Calculated properties

1. LiSbS2 (R-3m), on the lattice of LiSbSe2: HSE06@PBE computed direct band gap 1.644 eV
2. CrMoN2 (chromium molybdenum nitride) (Pmm2, no. 25), biaxial ε∥ = -1.5%, (001) plane: SevenNet-0 (machine-learned potential) atomic volume 9.3 A^3/atom
3. rhombohedral BiAlO3 (R3c): r2SCAN computed direct band gap 3.464 eV
4. TiSiO4 (P2, no. 3), biaxial ε∥ = +3%, (100) plane: rigid-ion Morse (force field) atomic volume 16.4 A^3/atom